We ran PET-OMat-S (machine-learned potential) on intermetallic AgSnBi in F-43m and found that its G_VRH is 5.60 GPa, its isotropic Young's modulus in the Voigt–Reuss–Hill (VRH) scheme is 16.26 GPa, its stiffness matrix element C11 is 83.79 GPa, its stiffness matrix element C12 is 42.65 GPa, its stiffness matrix element C44 is 1.35 GPa and its VRH Poisson's ratio is 0.452.
When IrRh5Si4 in C2/m is calculated with MACE-MPA-0 (machine-learned potential), the G_VRH is 90.54 GPa, the isotropic Young's modulus in the Voigt–Reuss–Hill (VRH) scheme is 238.2 GPa, the Γ-point frequency of the computational cell's topmost phonon branch is 403.3 cm-1, the energy relative to the composition-weighted average of Ir3Si2 and Rh3Si2 in their P-3m1 forms is 2.209 meV/atom, the VRH Poisson's ratio is 0.315 and the aggregate compressional wave velocity V_P is 5.914 km/s.
When Ba2CaSnSe3S in Pm is calculated with PET-MAD-S 1.6 (machine-learned potential), the G_VRH is 25.77 GPa, the isotropic Young's modulus in the Voigt–Reuss–Hill (VRH) scheme is 64.16 GPa, the Γ-point frequency of the computational cell's topmost phonon branch is 201.8 cm-1, the energy relative to the composition-weighted average of Ba2CaSnSe4 and Ba2CaSnS4 in their P2/m forms is 4.135 meV/atom, the VRH Poisson's ratio is 0.245 and the aggregate compressional wave velocity V_P is 4.007 km/s.
When RbRhSe2 in R-3m is calculated with PET-OMat-S (machine-learned potential), the G_VRH is 26.62 GPa, the isotropic Young's modulus in the Voigt–Reuss–Hill (VRH) scheme is 67.73 GPa, the stiffness matrix element C11 is 104.8 GPa, the stiffness matrix element C12 is 28.22 GPa, the stiffness matrix element C13 is 30.40 GPa and the stiffness matrix element C33 is 66.66 GPa.
When ordered Mg0.5Zn0.5SnAs2 in I-4 is calculated with PET-OMAD-S (machine-learned potential), the G_VRH is 24.05 GPa, the isotropic Young's modulus in the Voigt–Reuss–Hill (VRH) scheme is 62.69 GPa, the Γ-point frequency of the computational cell's topmost phonon branch is 298.2 cm-1, the energy relative to the composition-weighted average of ZnSnAs2 and MgSnAs2 in their I-42d forms is 7.556 meV/atom, the VRH Poisson's ratio is 0.303 and the aggregate compressional wave velocity V_P is 4.149 km/s.
We ran SevenNet-0 (machine-learned potential) on sodium azide in R-3m and found that its G_VRH is 12.08 GPa, its isotropic Young's modulus in the Voigt–Reuss–Hill (VRH) scheme is 31.59 GPa, its stiffness matrix element C11 is 36.17 GPa, its stiffness matrix element C12 is 12.07 GPa, its stiffness matrix element C13 is 19.88 GPa and its stiffness matrix element C33 is 102.1 GPa.
We ran DFT-PBEsol on ordered ZrSi0.75Ge0.25Te0.5Se0.5 in Fmm2 and found that its G_VRH is 66.56 GPa, its isotropic Young's modulus in the Voigt–Reuss–Hill (VRH) scheme is 161.1 GPa, its Γ-point frequency of the computational cell's topmost phonon branch is 339.0 cm-1, its energy relative to the composition-weighted average of Zr2Si2TeSe and Zr2Ge2TeSe in their P4mm forms is 2.757 meV/atom, its VRH Poisson's ratio is 0.210 and its aggregate compressional wave velocity V_P is 5.245 km/s.
When ordered Ba0.5Sr0.5MgSi0.25Ge0.75 in I4mm is calculated with PET-OMat-S (machine-learned potential), the G_VRH is 26.02 GPa, the isotropic Young's modulus in the Voigt–Reuss–Hill (VRH) scheme is 62.59 GPa, the Γ-point frequency of the computational cell's topmost phonon branch is 268.7 cm-1, the energy relative to the composition-weighted average of BaSrMg2Si2 and BaSrMg2Ge2 in their P4mm forms is 0.312 meV/atom, the VRH Poisson's ratio is 0.203 and the aggregate compressional wave velocity V_P is 4.216 km/s.
We ran DFT-PBEsol on ordered Mg0.4Cd0.6S in I-4m2 and found that its G_VRH is 17.73 GPa, its isotropic Young's modulus in the Voigt–Reuss–Hill (VRH) scheme is 48.43 GPa, its stiffness matrix element C11 is 90.96 GPa, its stiffness matrix element C12 is 37.94 GPa and its stiffness matrix element C13 is 53.52 GPa.
We ran MACE-MPA-0 (machine-learned potential) on Ba4La2AlInO2 in I4/mmm and found that its G_VRH is 19.55 GPa, its isotropic Young's modulus in the Voigt–Reuss–Hill (VRH) scheme is 50.13 GPa, its stiffness matrix element C11 is 50.02 GPa, its stiffness matrix element C12 is 27.16 GPa, its stiffness matrix element C13 is 33.22 GPa and its stiffness matrix element C33 is 62.55 GPa.
We ran MACE-MPA-0 (machine-learned potential) on ordered W0.8Mo0.2N in P-6m2 and found that its G_VRH is 211.1 GPa, its isotropic Young's modulus in the Voigt–Reuss–Hill (VRH) scheme is 551.8 GPa, its stiffness matrix element C11 is 760.1 GPa, its stiffness matrix element C12 is 392.2 GPa, its stiffness matrix element C13 is 257.6 GPa and its stiffness matrix element C33 is 952.7 GPa.
When ScPdSi in P-6m2 is calculated with PET-OMAD-S (machine-learned potential), the G_VRH is 66.07 GPa, the isotropic Young's modulus in the Voigt–Reuss–Hill (VRH) scheme is 168.8 GPa, the stiffness matrix element C11 is 256.1 GPa, the stiffness matrix element C12 is 110.0 GPa, the stiffness matrix element C13 is 69.30 GPa and the stiffness matrix element C33 is 166.4 GPa.
When In5GaNP4As in R3 is calculated with DFT-PBEsol, the G_VRH is 34.18 GPa, the isotropic Young's modulus in the Voigt–Reuss–Hill (VRH) scheme is 88.77 GPa, the stiffness matrix element C11 is 124.4 GPa, the stiffness matrix element C12 is 55.63 GPa, the stiffness matrix element C13 is 40.38 GPa and the stiffness matrix element C33 is 140.2 GPa.
When V2Ru3Zn in P4/mmm is calculated with PET-MAD-S 1.6 (machine-learned potential), the G_VRH is 88.60 GPa, the isotropic Young's modulus in the Voigt–Reuss–Hill (VRH) scheme is 230.4 GPa, the stiffness matrix element C11 is 335.6 GPa, the stiffness matrix element C12 is 150.8 GPa, the stiffness matrix element C13 is 118.0 GPa and the stiffness matrix element C33 is 293.4 GPa.
We ran SevenNet-l3i5 (machine-learned potential) on intermetallic MgNbRuNi in F-43m and found that its G_VRH is 41.94 GPa, its isotropic Young's modulus in the Voigt–Reuss–Hill (VRH) scheme is 116.5 GPa, its stiffness matrix element C11 is 212.9 GPa, its stiffness matrix element C12 is 154.7 GPa, its stiffness matrix element C44 is 53.56 GPa and its VRH Poisson's ratio is 0.389.
When Sc3Pd2Al3Si in P-62m is calculated with PET-OMAD-S (machine-learned potential), the G_VRH is 50.54 GPa, the isotropic Young's modulus in the Voigt–Reuss–Hill (VRH) scheme is 130.6 GPa, the stiffness matrix element C11 is 175.0 GPa, the stiffness matrix element C12 is 65.43 GPa, the stiffness matrix element C13 is 84.33 GPa and the stiffness matrix element C33 is 129.8 GPa.
We ran DFT-PBEsol on cadmium indium lead arsenide (CdIn2PbAs4) in I-42m and found that its G_VRH is 22.60 GPa, its isotropic Young's modulus in the Voigt–Reuss–Hill (VRH) scheme is 59.23 GPa, its stiffness matrix element C11 is 70.93 GPa, its stiffness matrix element C12 is 43.09 GPa, its stiffness matrix element C13 is 42.40 GPa and its stiffness matrix element C33 is 71.60 GPa.
We ran PET-MAD-S 1.6 (machine-learned potential) on V2ZnCu in P4mm and found that its G_VRH is 56.66 GPa, its isotropic Young's modulus in the Voigt–Reuss–Hill (VRH) scheme is 150.4 GPa, its stiffness matrix element C11 is 190.9 GPa, its stiffness matrix element C12 is 153.7 GPa, its stiffness matrix element C13 is 101.4 GPa and its stiffness matrix element C33 is 216.3 GPa.
When beryllium copper indium selenide (BeCuInSe3) in Cm is calculated with PET-OMAD-S (machine-learned potential), the G_VRH is 27.26 GPa, the isotropic Young's modulus in the Voigt–Reuss–Hill (VRH) scheme is 71.62 GPa, the VRH Poisson's ratio is 0.313, the aggregate compressional wave velocity V_P is 4.275 km/s, the transverse elastic wave velocity in the polycrystal is 2.229 km/s and the elastic Debye temperature θ_D is 267.4 K.
We ran PET-OMat-S (machine-learned potential) on Fe2Sb2O7 in C2/m (remark: not the ground state; doubtful: it relaxed to a cell whose proportions differ from the given one's by over 8%) and found that its G_VRH is 19.32 GPa, its isotropic Young's modulus in the Voigt–Reuss–Hill (VRH) scheme is 53.07 GPa, its VRH Poisson's ratio is 0.373, its aggregate compressional wave velocity V_P is 4.473 km/s, its transverse elastic wave velocity in the polycrystal is 2.013 km/s and its elastic Debye temperature θ_D is 275.4 K.
We ran PET-OMat-S (machine-learned potential) on CdTlSbTe in R3m and found that its G_VRH is 12.37 GPa, its isotropic Young's modulus in the Voigt–Reuss–Hill (VRH) scheme is 32.90 GPa, its stiffness matrix element C11 is 52.82 GPa, its stiffness matrix element C12 is 23.75 GPa, its stiffness matrix element C13 is 19.59 GPa and its stiffness matrix element C33 is 57.76 GPa.
When ordered Cs0.5K0.5CdAs0.25P0.75 in Cm is calculated with PET-MAD-S 1.6 (machine-learned potential), the G_VRH is 21.24 GPa, the isotropic Young's modulus in the Voigt–Reuss–Hill (VRH) scheme is 52.11 GPa, the Γ-point frequency of the computational cell's topmost phonon branch is 291.8 cm-1, the energy relative to the composition-weighted average of CsKCd2P2 and CsKCd2As2 in their P-3m1 forms is 2.405 meV/atom, the VRH Poisson's ratio is 0.227 and the aggregate compressional wave velocity V_P is 3.725 km/s.
We ran DFT-PBEsol on WNbMo4 in P-3m1 and found that its G_VRH is 118.1 GPa, its isotropic Young's modulus in the Voigt–Reuss–Hill (VRH) scheme is 309.1 GPa, its stiffness matrix element C11 is 418.6 GPa, its stiffness matrix element C12 is 187.1 GPa, its stiffness matrix element C13 is 203.9 GPa and its stiffness matrix element C33 is 402.9 GPa.
We ran DFT-PBEsol on FrKBrCl in P2/m and found that its G_VRH is 6.85 GPa, its isotropic Young's modulus in the Voigt–Reuss–Hill (VRH) scheme is 17.71 GPa, its Γ-point frequency of the computational cell's topmost phonon branch is 132.4 cm-1, its energy relative to the composition-weighted average of FrKCl2 and FrKBr2 in their R-3m forms is 8.041 meV/atom, its VRH Poisson's ratio is 0.292 and its aggregate compressional wave velocity V_P is 2.421 km/s.